formula & symmetry & system & functional & remark & result \\
\hline
Y5AuTe4 & - & film with its surfaces parallel to the (001) planes, thickness t ≈ 9 Å (ordered-cell indices), Gd substitution at the outermost Y sites & HISS & doubtful: this k-mesh is coarse for a metal & work function Φ 2.90 eV \\
monoclinic ordered AgAl0.75Ga0.25S2 & C2 & - & PET-OMAD-S (machine-learned potential) & - & formation enthalpy -0.70 eV/atom \\
monoclinic AuInSn & Cm & zinc-on-indium substitution (Zn_In) (site 2 of 4), 1 of 12 replaced & TM & - & density of states within about 0.4 eV of the Fermi energy 0.376 states/eV per atom \\
Ag2Cu3Al & - & film with its surfaces parallel to the (001) planes, thickness ≈ 13 Å, indices referred to the ordered cell & PBEsol & - & work function Φ 4.83 eV \\
hexagonal Nb4B2SnAs & P-6m2 & - & TM & - & calculated energy gap 0.00 eV \\
D019 MoIr3(10-10) & - & 4.7 Å thick & HSE06 & - & density of states within about 0.2 eV of the Fermi energy 0.751 states/eV per atom \\
MgMnVP2O8F2 & P-1 & neutral V interstitial, 30-atom cell & HSE06 & - & calculated energy gap between occupied and unoccupied states 1.681 eV; net spin magnetic moment per cell 17 Bohr magnetons; highest spin moment of any atom 4.601 Bohr magnetons \\
Ti3W4 & - & film with its surfaces parallel to the (0001) planes, thickness ≈ 13 Å, indexed as {111} in the underlying cubic cell, Re substituted for the outermost W & PBEsol & - & ⟨d_NN⟩ 2.594 Å; thickness d from the bottommost to the topmost atom 11.06 Å; distance from a substituted site to the nearest host atom in the film 2.373 Å \\